r2SCAN+rVV10 predicts that NaBiMgBr$_{6}$ (P$\bar{3}$1c) has a mean Bader charge on sodium atoms of 0.88 e, a mean Bader charge on bismuth atoms of 1.54 e, a mean Bader charge on magnesium atoms of 1.72 e and a mean Bader charge on bromine atoms of -0.69 e.
DFT-r2SCAN predicts that Mg$_{3}$Cu$_{4}$Al$_{7}$ (C2/m) has a mean Bader charge on magnesium atoms of 1.59 e, a mean Bader charge on copper atoms of -2.57 e and a mean Bader charge on aluminum atoms of 0.79 e.
DFT-r2SCAN gives Na$_{4}$AuTl (Fmmm) a mean Bader charge on sodium atoms of 0.73 e, a mean Bader charge on gold atoms of -1.17 e and a mean Bader charge on thallium atoms of -1.74 e.
DFT-r2SCAN predicts that Sc$_{4}$GaSiO (Cmcm) has a mean Bader charge on scandium atoms of 1.50 e, a mean Bader charge on gallium atoms of -2.19 e, a mean Bader charge on silicon atoms of -2.28 e and a mean Bader charge on oxygen atoms of -1.51 e.